compound; symmetry; case; functional; remark; result
HfAs (hafnium arsenide); Cmcm, No. 63; (001) surface plane, t_film = 17.5 Å; optB86b-vdW; doubtful: it includes the strain energy of another functional's geometry; surface energy σ 2.0 J/m2
MgCuO2; Cmme; Au substituting for Cu, 1 in 8; PET-MAD-S 1.6 (machine-learned potential); -; ΔE_sub 2.6 eV